Calculated properties

* Ag2In3 [P4/mbm]: PBEsol (remark: doubtful) density of states within about 0.2 eV of the Fermi level 0.378 states/eV per atom
* Ir3Co, film, in (100) orientation,, ~8 Å thick: r2SCAN density of states within about 0.2 eV of the Fermi level 1.019 states/eV per atom, spin polarisation near the Fermi level -16.37 %, largest spin moment on one atom 2.164 μB
* Y2CoAl4Ge2, (001) film, about 10 Å thick (on the ordered crystal's own axes), with La for the outermost Y: LDA density of states within about 0.2 eV of the Fermi level 0.620 states/eV per atom
* PtTe5 [P2/m, No. 10], (1 0 0) slab, 10.2 Å slab: r2SCAN density of states within about 0.2 eV of the Fermi level 0.571 states/eV per atom
* FeNiZn2 [P4/mmm]: vdW-DF2 density of states within about 0.2 eV of the Fermi level 0.562 states/eV per atom, mean Fermi velocity 4.155 10⁵ m/s, spin polarisation near the Fermi level -37.93 %, largest spin moment on one atom 2.240 μB
* Au2Ag3Zn6 [C2/m, No. 12], (1 0 0) slab, 6.2 Å slab: r²SCAN+SOC (remark: doubtful) density of states within about 0.2 eV of the Fermi level 0.255 states/eV per atom
* ZrCu3 [P6_3/mmc, No. 194], (0001) slab, 6.3 Å slab: r²SCAN+SOC density of states within about 0.2 eV of the Fermi level 0.935 states/eV per atom
* SrTl [Pm-3m]: PBEsol+D3(BJ) density of states within about 0.2 eV of the Fermi level 0.578 states/eV per atom, mean Fermi velocity 7.820 10⁵ m/s
* Rh5Si3 [Pbam, No. 55], (0 1 0) slab, 5.1 Å slab: PBEsol density of states within about 0.2 eV of the Fermi level 0.684 states/eV per atom
* Nb5In2 [C2/m, No. 12]: PBEsol density of states within about 0.2 eV of the Fermi level 0.896 states/eV per atom, shear modulus (Hill average) 56.46 GPa, Young's modulus (Hill average) 151.2 GPa, Poisson's ratio (Hill average) 0.339, longitudinal speed of sound in a polycrystal 5.106 km/s, transverse speed of sound in a polycrystal 2.518 km/s
* KOsOBr4 [C2/m, No. 12]: rVV10 density of states within about 0.2 eV of the Fermi level 0.840 states/eV per atom, spin polarisation near the Fermi level -22.56 %, largest spin moment on one atom 0.240 μB
* W2RuIr4Cu [P3m1, No. 156], (11-20) slab, 5.5 Å slab: HSE06 density of states within about 0.2 eV of the Fermi level 0.581 states/eV per atom
* LaScTiIr2 [I-4m2, No. 119]: optB86b-vdW density of states within about 0.2 eV of the Fermi level 0.965 states/eV per atom
* NiFe2Se4 [C2/m, No. 12]: N12 density of states within about 0.2 eV of the Fermi level 0.709 states/eV per atom, spin polarisation near the Fermi level 13.44 %, largest spin moment on one atom 0.607 μB
* MgPdGa, film, in (10-10) orientation,, ≈8-Å-thick layer, indices in the ordered crystal's lattice basis: r2SCAN density of states within about 0.2 eV of the Fermi level 0.375 states/eV per atom
* MgLaPd [P-62m], (10-10) surface, 6.6 Å film: r2SCAN density of states within about 0.2 eV of the Fermi level 0.845 states/eV per atom
* Fe4Pt2Pd2Ni [C2/m, No. 12], (1 0 0) slab, 16.1 Å slab: PBEsol density of states within about 0.2 eV of the Fermi level 0.861 states/eV per atom, spin polarisation near the Fermi level -53.88 %, largest spin moment on one atom 3.061 μB
* Au2AgAl [P4/mmm, No. 123], (1 1 0) slab, 4.4 Å slab: SOGGA density of states within about 0.2 eV of the Fermi level 0.529 states/eV per atom
* MnAl2Ge [Cmcm, No. 63], (0 0 1) slab, 15.7 Å slab: PBEsol density of states within about 0.2 eV of the Fermi level 0.423 states/eV per atom, spin polarisation near the Fermi level -47.11 %, largest spin moment on one atom 0.532 μB
* Mg8Bi [I4/mmm, No. 139], (1 1 0) slab, 13.7 Å slab: PBEsol density of states within about 0.2 eV of the Fermi level 0.511 states/eV per atom
* TiPd2 [I4/mmm, No. 139], (0 0 1) slab, 17.2 Å slab: optB88-vdW density of states within about 0.2 eV of the Fermi level 0.867 states/eV per atom
* KSmS2 [R-3m, No. 166], (11-20) slab, 4.1 Å slab: PBEsol density of states within about 0.2 eV of the Fermi level 1.951 states/eV per atom, spin polarisation near the Fermi level 100 %, largest spin moment on one atom 5.197 μB
* Pt3Zn2 [P4/mmm, No. 123], (1 1 0) slab, 7.9 Å slab: HSE06 density of states within about 0.2 eV of the Fermi level 0.312 states/eV per atom
* V4AuAlC2 [P-6m2, No. 187]: EV93 density of states within about 0.2 eV of the Fermi level 0.506 states/eV per atom